First-principles data

Task: estimate the r2SCAN meta-GGA result for RuInSn (space group P4/mbm) (remark: doubtful: it includes the strain energy of another functional's geometry).
Answer: formation energy -0.1 eV per atom

Q: What does r2SCAN meta-GGA give for Ga2BaSiSe6 (space group P1)?
A: The lattice parameter a is 6.471 Å, the cell parameter along the b axis is 6.574 Å and the lattice constant c is 6.721 Å.

Task: estimate the r2SCAN meta-GGA result for an InNbZr2(110) slab (space group P4/mmm) (film thickness 9.9 Å).
Answer: D(E) averaged from about 0.2 eV below to about 0.2 eV above E_F 1.247 states/eV per atom

Q: What does HISS give for neutral interstitial N (N_{i}) in Fe12Zr (space group Immm) (26-atom supercell)?
A: The net μ_spin per cell is 64.88 μ_B and the maximum spin magnetic moment on a single atom is 3.176 μ_B.

Q: What does HSE06 hybrid DFT give for W2Mo2STe7 (space group P3m1)?
A: The computed maximum gap around the Fermi energy is 0.509 eV and the computed HOMO-LUMO energy gap ΔE_HL is 0.509 eV.

Q: What does r2SCAN meta-GGA give for a neutral Al vacancy in Y3AuAl3Si2 (space group P31m) (54-atom cell)?
A: The average outward movement of the atoms coordinating the defect site is -0.008 Å and the displacement d_max of the most displaced host atom is 0.158 Å.

Q: What does EV93 give for a V2In2O7(110) slab (space group C2/m) (film thickness 15.4 Å)?
A: The maximum spin magnetic moment on a single atom is 0.987 μ_B.

Task: estimate the r2SCAN+D3(BJ) result for the (010) surface of In5NP3As (space group Cm) (6.1 Å film).
Answer: surface energy 0.9 J m-2